DFT results

Within r2SCAN, the beryllium cadmium tin phosphide BeCdSn2P4 (I-4) is found to have a K_0 of 72 GPa.